Crystal	Space group	System	Functional	Remark	Result
Al9 Nb1 Ta1 Ti1	Fmm2	neutral aluminum vacancy (VAl) (next to 8 Al, 1 Nb, 2 Ta and 1 Ti), 36-atom supercell	r²SCAN	-	N(E) within ~0.4 eV of EF 0.353 states/eV per atom
Al2 Ga1 Ge1 Mn2	P4mm	-	GGA-PBE	-	N(E) within ~0.4 eV of EF 0.387 states/eV per atom; spin polarisation near the Fermi level -10.33 %; maximum site-projected spin moment 1.987 μB
TaMoSe2Te2	P1	Cl substituting for Se (site 3 of 4), 1 in 8	PBE+D3(BJ)	doubtful	N(E) within ~0.4 eV of EF 0.435 states/eV per atom
C2 Mo1 Ti1 W1	R3m	neutral hydrogen in an interstitial position (Hᵢ), 35-atom supercell	LDA	-	N(E) within ~0.4 eV of EF 0.572 states/eV per atom
ordered Hf₀.₅Zr₀.₅	P6̄m2	-	optB88-vdW	-	N(E) within ~0.4 eV of EF 1.000 states/eV per atom
Nb2 S5 Se3 W2	P3m1	-	r2SCAN+rVV10	doubtful	N(E) within ~0.4 eV of EF 0.357 states/eV per atom
C1 Ge1 Si2	Cm	substitutional nitrogen on the carbon site (NC) (site 1 of 2), 25% N doping	PBE+D3(BJ)	-	N(E) within ~0.4 eV of EF 0.153 states/eV per atom
Bi1 Na1	P4/mmm	substitutional germanium on the bismuth site (GeBi), 25% Ge doping	TPSS	-	N(E) within ~0.4 eV of EF 0.336 states/eV per atom
Nb1 Se3 Te1 W1	P3m1	substitutional bismuth on the tellurium site (BiTe), 25% Bi doping	rVV10	-	N(E) within ~0.4 eV of EF 0.398 states/eV per atom
Mo1 S4 Ta1	P6̄m2	substitutional indium on the molybdenum site (InMo), substituted fraction x = 1/4	PBE+D3(BJ)	-	N(E) within ~0.4 eV of EF 0.582 states/eV per atom
ordered Sn₀.₂₅Ge₀.₇₅	R3m	neutral native germanium interstitial (Geᵢ), 28-atom supercell	GGA-PBE	doubtful	N(E) within ~0.4 eV of EF 0.257 states/eV per atom
Nb2CuAl	Pmmm	Zn substituting for Cu, under +1% of biaxial strain in the (001) plane ({100} on the underlying tetragonal axes), 12.5% Zn	optB88-vdW	-	N(E) within ~0.4 eV of EF 0.641 states/eV per atom
Pt2 Se6 Sn1	P3̄m1	-	LDA	-	N(E) within ~0.4 eV of EF 0.174 states/eV per atom
S4 Ta1 W1	P3̄m1	neutral sulfur-on-tungsten antisite (SW), 36-atom supercell	vdW-DF-cx	doubtful	N(E) within ~0.4 eV of EF 0.421 states/eV per atom
O6 Ru1 Sn1 Sr2	I4/m	-	GGA-PBE	-	N(E) within ~0.4 eV of EF 0.349 states/eV per atom; spin polarisation near the Fermi level -85.72 %; maximum site-projected spin moment 1.347 μB
Al4 Cu1 Ru1	R3̄m	substitutional zinc on the aluminum site (ZnAl) (10-fold site), 6.25% Zn doping	LDA	-	N(E) within ~0.4 eV of EF 0.394 states/eV per atom
AgAuNi4Sn4	Pm	-	PW91	-	N(E) within ~0.4 eV of EF 0.359 states/eV per atom
Nb1 S3 Se1 W1	P3m1	neutral selenium-on-sulfur antisite (SeS) (site 1 of 3), 24-atom supercell	PBE+D3(BJ)	doubtful	N(E) within ~0.4 eV of EF 0.393 states/eV per atom
C3 N3 Nb2 Zr4	P3̄m1	-	TPSS	-	N(E) within ~0.4 eV of EF 0.293 states/eV per atom
TiWSi4	F222	neutral W vacancy, 36-atom cell	GGA-PBEsol	-	N(E) within ~0.4 eV of EF 0.344 states/eV per atom
Nb2CSn MAX phase	P63/mmc	Cl substituting for C, 1 in 8	r²SCAN	-	N(E) within ~0.4 eV of EF 0.520 states/eV per atom
Co1 Ni3 Si8	Pm3̄m	-	MS2	-	N(E) within ~0.4 eV of EF 0.188 states/eV per atom
Mo2 Nb1 S3 Se3	P3m1	neutral molybdenum-on-niobium antisite (MoNb), 36-atom supercell	LDA	doubtful	N(E) within ~0.4 eV of EF 0.217 states/eV per atom
Mo3 Nb1 S8	Pmm2	neutral niobium-on-molybdenum antisite (NbMo) (site 2 of 3), 24-atom supercell	r²SCAN	doubtful	N(E) within ~0.4 eV of EF 0.338 states/eV per atom
Cu1 Sc1 Si1	P6̄2m	substitutional arsenic on the silicon site (AsSi) (next to 6 Cu and 3 Sc), substituted fraction x = 1/9	GGA-PBE	-	N(E) within ~0.4 eV of EF 0.246 states/eV per atom
Ba2 Cu3 La1 O6	P4/mmm	substitutional strontium on the barium site (SrBa), substituted fraction x = 1/4	LAK	doubtful	N(E) within ~0.4 eV of EF 0.231 states/eV per atom
rock-salt InN	-	neutral indium vacancy (VIn), 32-atom supercell	GGA-PBEsol	doubtful	N(E) within ~0.4 eV of EF 0.375 states/eV per atom
Nb1 S3 Te1 W1	P3m1	substitutional arsenic on the sulfur site (AsS) (site 1 of 3), substituted fraction x = 1/12	GGA-PBEsol	doubtful	N(E) within ~0.4 eV of EF 0.494 states/eV per atom
Mg1 W1	Cmmm	substitutional cadmium on the magnesium site (CdMg), -1% (010) epitaxial strain, dopant fraction 1/18	GGA-PBE	-	N(E) within ~0.4 eV of EF 0.548 states/eV per atom
C1 Hf4 N3	Cmmm	neutral nitrogen vacancy (VN) (site 2 of 2), 32-atom supercell	GGA-PBE	-	N(E) within ~0.4 eV of EF 0.281 states/eV per atom
tetragonal spinel NiCr₂O₄	-	substitutional gold on the nickel site (AuNi), substituted fraction x = 1/4	LDA	-	N(E) within ~0.4 eV of EF 0.521 states/eV per atom; spin polarisation near the Fermi level 95.35 %; cell spin magnetic moment 17 μB; maximum site-projected spin moment 2.596 μB
Mn1 Ta2 V3	R3̄m	neutral tantalum vacancy (Vac_{Ta}), 24-atom supercell	r²SCAN	-	N(E) within ~0.4 eV of EF 0.827 states/eV per atom